Q: What does DD-PBE0 on HSE06 geometries give for interstitial Mo in monoclinic HfO2 (P21/c) (charge -1, spin 1/2, about C1 symmetry, nucleus: Hf with 7 O at 2.04 to 2.25 Å, 5.28 Å from the atom with the most spin) (remark: hardly checked against measurements for such a metal; the isotropic part lacks core polarization)?
A: The ¹⁷⁷Hf Fermi contact hyperfine interaction is 6.12 MHz and the b(¹⁷⁷Hf) in A∥ = a + 2b is 0.66 MHz.

Task: estimate the r2SCAN ΔSCF on r2SCAN+rVV10 geometries result for a Zr atom (in C9H17N2Zr; bonded to 2 N and 5 C, and to 3 O of the surface) of the adsorbed product of the step O-H* + ZrCp(NMe2)3 → O-Zr(C5H5)(NMe2)2* + HNMe2 on hydroxylated alpha-phase Al$_{2}$O$_{3}$ (0001) with 15.3 × 10¹⁴ bridging OH groups per cm² (surface coverage 0.73 nm⁻²) (remark: not checked against measurements; the product may have lower forms; less sure for a transition metal in a compound).
Answer: core-level Zr 3d5/2 binding-energy shift (relative to Zr bonded to 3 N and 5 C in gaseous ZrCp(NMe2)3) -0.34 eV, initial-state part of the Zr 3d5/2 shift (relative to Zr bonded to 3 N and 5 C in gaseous ZrCp(NMe2)3) 0.38 eV and final-state (screening) part of the Zr 3d5/2 shift (relative to Zr bonded to 3 N and 5 C in gaseous ZrCp(NMe2)3) -0.72 eV

Task: estimate the ωB97M-V//ωB97X-D3(BJ) result for the gas-phase ion-pair formation e⁻ + IrCp(CO)(PMe3) → Ir(CO)(PMe3)⁺ + Cp⁻ + e⁻ (remark: not checked against measurements).
Answer: reaction threshold energy from thermochemistry at 0 K 8.98 eV

Q: What does r2SCAN+rVV10//rev-vdW-DF2 give for CH$_{2}$C(CH)CH$_{2}$* dissociation to CH$_{2}$C(C)CH$_{2}$* + H* at the (10$\bar{1}$1) surface of ruthenium (remark: not checked against measurements)?
A: The energy of reaction with all species adsorbed separately is -0.65 eV.